Computed values

We ran r²SCAN on Rh₂BaB₂ (space group I4/mmm, no. 139) and found that its formation energy is -0.58 eV per atom. We ran LDA on SnPdSe₄ (space group P2₁/c, no. 14) and found that its formation energy is -0.23 eV per atom.